Calculations on Zr2Ni2Sn in P4/mbm, No. 127 with DFT (r2SCAN) yield a shear modulus of 67 GPa and a Young's modulus of 174 GPa.
With DFT (r2SCAN), we obtain for La2WO6 in C2/c, No. 15 a shear modulus of 31 GPa and a Young's modulus of 83 GPa.
With r2SCAN+rVV10, we obtain for ZnP6ON10 in C2/m a shear modulus of 106 GPa and a Young's modulus of 265 GPa.
With DFT (r2SCAN), we obtain for Hf3Zr9O4 in R32, No. 155 a shear modulus of 71 GPa and a Young's modulus of 182 GPa.
Calculations on CaAl3C2N in P6_3/mmc, No. 194 with DFT (r2SCAN) yield a shear modulus of 118 GPa and a Young's modulus of 281 GPa.
With DFT (r2SCAN), we obtain for B2 CoGa in Pm-3m, No. 221 a shear modulus of 93 GPa and a Young's modulus of 239 GPa.
Calculations on Al3Si11C10N4 in P-4m2, No. 115 with DFT (PBEsol) yield a shear modulus of 160 GPa and a Young's modulus of 386 GPa.
Calculations on CsNi3In4 in R-3m, No. 166 with r2SCAN+rVV10 yield a shear modulus of 24 GPa and a Young's modulus of 58 GPa.
With DFT (r2SCAN), we obtain for TlBa2F7 in P2_12_12_1, No. 19 a shear modulus of 27 GPa and a Young's modulus of 70 GPa.
Calculations on TaNbC in P-3m1, No. 164 with DFT (r2SCAN) yield a shear modulus of 118 GPa and a Young's modulus of 306 GPa.
With DFT (r2SCAN), we obtain for TaMo2C3 in P-62m, No. 189 a shear modulus of 208 GPa and a Young's modulus of 520 GPa.
With DFT (r2SCAN), we obtain for Ta4WC5 in I4/m, No. 87 a shear modulus of 219 GPa and a Young's modulus of 543 GPa.
Calculations on ZrGa2 in Cmmm with DFT (r2SCAN) yield a shear modulus of 70 GPa and a Young's modulus of 174 GPa.
With r2SCAN+rVV10, we obtain for Sb2SeS2 in R-3m, No. 166 a shear modulus of 22 GPa and a Young's modulus of 54 GPa.
With DFT (r2SCAN), we obtain for Ca5Ge2Te2 in Cmce, No. 64 a shear modulus of 31 GPa and a Young's modulus of 76 GPa.
With DFT (r2SCAN), we obtain for ZnHfN2 in P3m1 a shear modulus of 93 GPa and a Young's modulus of 243 GPa.